{"compound": "clean (110) surface of AlAs", "system": "reaction H2S(g) → SH* + H* (dissociative adsorption; SH goes to the Al atom and H to the As atom) at two bonded surface atoms (bare Al and bare As), computational cell spanning 1.36 nm^2", "method": "r²SCAN+rVV10", "length of the new S-Al bond in the product [Å]": 2.21, "length of the new H-As bond in the product [Å]": 1.51}
{"compound": "SiO2 on biaxially strained Si0.75Ge0.25(110) (in-plane lattice constant of Si)", "system": "Si dangling bond (backed by three Si, a centre of the Pb family) near the interface, 0.9 Å into the Si0.75Ge0.25 from interface 1, total charge 0, reaction: Si• + H2S → Si-SH + H", "method": "r2SCAN meta-GGA", "remark": "one path at one site in one model; the bonds that change differ from those named; the released atom ends up bonded, not free; the products have a lower arrangement; not checked against measurements", "energy of the final state relative to the neutral dangling bond alone and H2S in the gas [eV]": 0.41}
{"compound": "near-surface H out-diffusion in Ru(10-10)", "system": "H coverage 14.4 atoms/nm² (10 per cell), most weakly bound atom moving from its most stable subsurface site (depth ≤ 2.15 Å) to its most stable surface site, the rest staying adsorbed", "method": "BEEF-vdW on rescaled rev-vdW-DF2 geometries", "remark": "not checked against measurements; the saddle leads to a state with another adatom moved", "overall barrier (without zero-point energy) [eV]": 0.36}
{"compound": "ZnInGaO4", "space_group": "R3m, No. 160", "system": "Nb_Zn, ordered host, 1×10²⁰ defects per cm³ in charge state +3, excluding free-carrier scattering", "method": "r²SCAN + T-matrix and Boltzmann transport", "remark": "this method missed its lab check on dopants that give free carriers; the defect's scattering is probably a little low; the real, disordered material conducts heat much less well", "lattice thermal conductivity at 300 K (along c) [W/(m K)]": 12.8}
{"compound": "O/Al(100) at a coverage of 6.3 atoms/nm²", "system": "recoil ejection of O from the surface, momentum imparted along the outward normal to the topmost atom, O, held to the surface by 3 O-Al bonds, 1.27 nm² surface cell at 0 K", "method": "r²SCAN+rVV10 on r²SCAN geometries", "remark": "the same calculation in r2SCAN missed its lab check on differences between elements' cohesive energies", "frozen-atom removal energy (to take neutral O far away with every atom frozen) [eV]": 8.84}
{"compound": "4H-SiC", "system": "Si_i, 4H polytype, charge +1, spin 1/2, about C1 symmetry, nucleus: C with 4 Si at 1.82 to 1.89 Å, 3.71 Å from the atom with the most spin", "method": "r²SCAN on HSE06 geometries", "remark": "this charge is never the stable one; probably depends on the cell's size; sensitive to the k-mesh; in a test radical the isotropic part was over 25% off the all-electron value", "isotropic ¹³C hyperfine coupling a [MHz]": 43.7, "axial ¹³C hyperfine coupling b (A∥ = a + 2b) [MHz]": 0.34}
{"compound": "amorphous ternary oxide containing gallium and zinc in a mole ratio of 1 to 5", "system": "12 O atoms (those within 4 Å of the defect) at interstitial H (charge -1; as H on metal; nearest metals Zn at 1.6 Å, Zn at 1.7 Å, Zn at 2.5 Å, Zn at 3.0 Å and Ga at 3.0 Å)", "method": "r2SCAN meta-GGA", "remark": "not checked against measurements; a learned potential made the glass; usually not the lowest form at this charge; includes a lasting rearrangement of the glass; without the cell's charged background, about 0.2 eV higher per unit of positive charge", "mean initial-state O 1s binding-energy shift (relative to the same atoms without the defect) [eV]": -0.14}
{"compound": "reaction Zr(N(CH3)2)(Cp)* → Zr(Cp)* + N(CH3)2* on Al-terminated D023-ZrAl3(110)", "method": "r²SCAN+rVV10//rev-vdW-DF2", "remark": "this method puts whole depositions too far uphill", "reaction energy (each species adsorbed separately) [eV]": -0.36}
{"compound": "monoclinic HfO2", "space_group": "P21/c", "system": "Mg on Hf's site next to a vacancy of O, on the O site with 3 Hf neighbours at a mean 2.08 Å, net spin 1 μB at charge -1 and 0 μB at charge -2, in a metastable form at charge -2", "method": "HISS", "remark": "such values missed their lab check", "relaxation energy (charge -1, from the geometry of charge -2) [eV]": 1.11, "Huang Rhys factor (charge -1, from the geometry of charge -2)": 32, "effective phonon energy (charge -1, along the -1/-2 configuration coordinate) [meV]": 29, "relaxation energy (charge -2, from the geometry of charge -1) [eV]": 1.00, "Huang Rhys factor (charge -2, from the geometry of charge -1)": 30, "effective phonon energy (charge -2, along the -1/-2 configuration coordinate) [meV]": 27}
{"compound": "otherwise clean Si0.25Ge0.75(001)-2×1", "system": "band of the Si-Cl stretch of Cl bonded to Si (one mode per cell) at the reacting site before the step Cl* + H* → HCl(g) (at neighbouring atoms of two dimers in one row (Si-Cl and Si-H)), slab model with a cell area of 2.5 nm²", "method": "GGA-PBEsol", "remark": "not checked against measurements", "infrared intensity (per cell, field normal to the surface) [km/mol]": 24}
{"compound": "a-InGaZnO (In:Ga:Zn = 2:3:1)", "system": "Ga atom (bonded to 5 O at 1.85 to 2.03 Å), defect-free, melt-quenched sample 3", "method": "r2SCAN meta-GGA", "remark": "such values missed their lab check; a learned potential made the glass", "quadrupole coupling C_Q of ⁷¹Ga [MHz]": 19.7, "field-gradient asymmetry η": 0.60}
{"compound": "inward migration of O at the NbSi2(10-12) surface with Si termination", "system": "adsorbed oxygen at 9.8 atoms per nm² (10 per cell), only the most loosely bound atom leaving the adlayer, from its most favorable surface site to its most favorable site at most 2.15 Å below the surface", "method": "rev-vdW-DF2 + harmonic transition-state theory", "remark": "not checked against measurements; the layer reconstructs the surface, and other reconstructions may be lower; metastable, as a structure with one of the layer's atoms under the surface lies lower; the saddle leads to a state with another adatom moved", "log10 of the rate constant in s⁻¹ (200 °C)": -11.3, "log10 of the rate constant in s⁻¹ (300 °C)": -7.1, "log10 of the rate constant in s⁻¹ (400 °C)": -4.1}
{"compound": "gas-phase ion-pair formation e⁻ + GaMe(NHtBu) → GaMe⁺ + NHtBu⁻ + e⁻", "method": "CCSD(T)//ωB97X-D3(BJ)", "remark": "not checked against measurements", "thermochemical threshold energy at 0 K [eV]": 8.98}
{"compound": "an isolated pair of neutral Tc and Re atoms", "system": "lowest electronic state found, relative to the separate atoms", "method": "scalar-relativistic Hartree-Fock", "remark": "not checked against measurements; lacks spin-orbit coupling, which matters here", "interaction energy (1.1 Å apart) [eV]": 138.4, "interaction energy (1.2 Å apart) [eV]": 84.79, "interaction energy (1.3 Å apart) [eV]": 51.91, "interaction energy (1.4 Å apart) [eV]": 32.11, "interaction energy (1.5 Å apart) [eV]": 20.24, "interaction energy (1.6 Å apart) [eV]": 13.48}
{"compound": "monoclinic ZrO2", "space_group": "P2_1/c, No. 14", "system": "Ti_Zr–F_O center, q = 0, S = 1/2, 3-fold coordinated O site with a mean Zr–O distance of 2.09 Å, approximate C1 symmetry", "method": "PBEsol on HSE06 geometries", "net spin on all the F atoms [electrons]": 0.01, "net spin on all the O atoms [electrons]": 0.10, "net spin on all the Ti atoms [electrons]": 0.80, "net spin on all the Zr atoms [electrons]": 0.09}
{"compound": "bond-breaking step CH3OH* → CH2OH* + hydrogen adatom on iridium (211) with a preadsorbed CO density of 9.1 nm⁻²", "system": "periodic surface cell of 1.09 square nanometres", "method": "r²SCAN+rVV10//rev-vdW-DF2", "remark": "the same calculation in rev-vdW-DF2 missed its lab check on clean surfaces' barriers", "activation barrier from the adsorbed reactant [eV]": 0.88, "energy of the transition state relative to the gas-phase reactant [eV]": 0.02, "energy of the transition state less that on the clean surface, both relative to the gas [eV]": 0.74}